With r2SCAN+rVV10, we obtain for C$_{6}$H$_{12}$FeN$_{8}$O$_{8}$ (P-1) a 45 component of the elastic stiffness tensor in Voigt notation of 3.4 GPa, a 46 component of the elastic stiffness tensor in Voigt notation of 0.1 GPa and a 56 component of the elastic stiffness tensor in Voigt notation of 0.9 GPa.
With r2SCAN, we obtain for CaMgAg2 (R-3m) a 11 component of the elastic stiffness tensor in Voigt notation of 85.9 GPa, a 12 component of the elastic stiffness tensor in Voigt notation of 40.4 GPa, a 13 component of the elastic stiffness tensor in Voigt notation of 25.4 GPa, a 33 component of the elastic stiffness tensor in Voigt notation of 24.0 GPa, a 44 component of the elastic stiffness tensor in Voigt notation of 21.3 GPa and a 14 component of the elastic stiffness tensor in Voigt notation of 6.6 GPa.
Calculations on CuZrHfSi$_{4}$ (Cmcm) with r2SCAN yield a 44 component of the elastic stiffness tensor in Voigt notation of 120 GPa, a 55 component of the elastic stiffness tensor in Voigt notation of 127 GPa and a 66 component of the elastic stiffness tensor in Voigt notation of 118 GPa.
Calculations on KN$_{3}$O$_{4}$ (P2$_{1}$/c) with r2SCAN yield a 11 component of the elastic stiffness tensor in Voigt notation of 36.3 GPa, a 12 component of the elastic stiffness tensor in Voigt notation of 15.6 GPa, a 13 component of the elastic stiffness tensor in Voigt notation of 12.1 GPa, a 22 component of the elastic stiffness tensor in Voigt notation of 24.4 GPa, a 23 component of the elastic stiffness tensor in Voigt notation of 8.9 GPa and a 33 component of the elastic stiffness tensor in Voigt notation of 38.5 GPa.
With r2SCAN+rVV10, we obtain for AuLaSrTeSe$_{2}$ (Cmcm) (remark: elastically unstable) a 44 component of the elastic stiffness tensor in Voigt notation of -9.1 GPa, a 55 component of the elastic stiffness tensor in Voigt notation of 22.2 GPa and a 66 component of the elastic stiffness tensor in Voigt notation of 24.7 GPa.
With r2SCAN, we obtain for SnRhPr (P-62m) a 11 component of the elastic stiffness tensor in Voigt notation of 139 GPa, a 12 component of the elastic stiffness tensor in Voigt notation of 89.6 GPa, a 13 component of the elastic stiffness tensor in Voigt notation of 83.5 GPa, a 33 component of the elastic stiffness tensor in Voigt notation of 157 GPa and a 44 component of the elastic stiffness tensor in Voigt notation of 48.1 GPa.
With r2SCAN, we obtain for TiV2Al4 (I4/mmm) a 11 component of the elastic stiffness tensor in Voigt notation of 239 GPa, a 12 component of the elastic stiffness tensor in Voigt notation of 111 GPa, a 13 component of the elastic stiffness tensor in Voigt notation of 65.8 GPa, a 33 component of the elastic stiffness tensor in Voigt notation of 269 GPa, a 44 component of the elastic stiffness tensor in Voigt notation of 99.3 GPa and a 66 component of the elastic stiffness tensor in Voigt notation of 137 GPa.
With r2SCAN, we obtain for LaMn3Ge2 (P63/mmc) a 11 component of the elastic stiffness tensor in Voigt notation of 118 GPa, a 12 component of the elastic stiffness tensor in Voigt notation of 72.9 GPa, a 13 component of the elastic stiffness tensor in Voigt notation of 37.5 GPa, a 33 component of the elastic stiffness tensor in Voigt notation of 133 GPa and a 44 component of the elastic stiffness tensor in Voigt notation of 40.9 GPa.